[r²SCAN+rVV10] SiMe3(NMe2) adsorbed on GaN(0001), with OH on three in four of the top Ga atoms and H2O on the rest, coverage 0.95 per nm², intact (remark: not checked against measurements; the slab has an unscreened polarization field; the surface is metastable, as it has a lower form; at best metastable, as a reacted form is lower in r2SCAN+rVV10): adsorption energy (negative if bound) = -0.67 eV
[harmonic transition-state theory on rev-vdW-DF2] HCOOH* → COOH* + H* on Mo(110) precovered with 10.7 F/nm², 1.12 nm² surface supercell (remark: this method missed its lab check on clean surfaces' barriers; the layer has a lower arrangement that the search missed; the barrier may be too high, as the path starts above the reactants' lowest state; the layer rearranges into a higher form than its reference, and a lower one may exist; any barrier to entering the layer is left out): log10 of the reaction probability per collision from the gas (300 °C, if the layer doesn't block it) = 0.0
[r²SCAN-D4/SMD//B3LYP-D4 with no outer waters] the aqueous conversion of [Ti(PO4)(OH)3(H2O)]²⁻ (distorted octahedral, singlet, ligand bound by 2 phosphoryl O) to [TiO(HPO4)(OH)2]²⁻ (square pyramidal, singlet, ligand bound by 2 phosphoryl O, protonated at phosphoryl O), balanced by liquid water; ligand, in any protonation state: phosphate (remark: not checked against measurements): standard Gibbs energy change at 25 °C = 7.3 kJ/mol
[ωB97X-D3(BJ)] gaseous SOF⁻, singlet, anion of: fluorooxosulfur: Hirshfeld charge on the S atom = -0.19 e, Hirshfeld charge on the O atom = -0.51 e, Hirshfeld charge on the F atom = -0.30 e